Simulation summary

| Crystal | Case | Method | Remark | Smallest-magnitude principal component of A(²⁷Al) [MHz] | Intermediate-magnitude principal value of the ²⁷Al hyperfine tensor [MHz] | ²⁷Al principal hyperfine constant A_ii (largest in magnitude) [MHz] |
|---|---|---|---|---|---|---|
| w-AlN | Hf on the Al site (HfAl), charge -1, spin 1, about Cs symmetry, nucleus: Al with 4 N at 1.87 to 1.91 Å, 5.35 Å from the atom with the most spin, mean of 2 alike | HSE06 | the ground state is unsure; the isotropic part lacks core polarization | 10.9 | 10.9 | 12.6 |
| sapphire (Al2O3) | Zr-Ga pair (ZrAl–GaAl), charge 0, spin 1/2, about C1 symmetry, nucleus: Al with 6 O at 1.84 to 2.01 Å, 3.5 Å from the atom with the most spin | HSE06 | this charge is never the stable one; the isotropic part lacks core polarization | 22.6 | 22.9 | 26.9 |